DFT results

Calculations on Fe2 Ni3 O8 Ti1 in C2/m with GGA-PBEsol (remark: doubtful) yield a V/N of 9.5 Å³/atom.
Calculations on a Ge$_{\mathrm{As}}$ center (site 2 of 5) in ordered Ga$_{0.2}$Al$_{0.8}$As in R3m (site fraction 1/15) with GGA-PBEsol yield a theoretical largest energy gap near the Fermi level of 0.938 eV and a theoretical occupied-unoccupied gap of 0.000 eV.
Calculations on ordered Sc$_{0.5}$Al$_{0.5}$N in Cm with LDA (remark: doubtful: it relaxed to a cell whose proportions differ from the given one's by over 8%) yield a formation energy per atom of -1.90 eV per atom.
With SCAN, we obtain for an Al$_{\mathrm{Ge}}$ center in Ge1 Mn1 Ni1 in P6$_{3}$/mmc ((0001) biaxial strain ε$_{∥}$ = -2% (ordered-cell indexing), 25% Al) an average DOS within approximately ±0.4 eV of the Fermi level of 0.465 states/eV per atom, an electron spin polarization in an energy window around E$_{F}$ of -34.36 %, a total magnetic moment per cell of 15.06 Bohr magnetons and a max. atomic spin moment m$_{s}$ of 3.662 Bohr magnetons.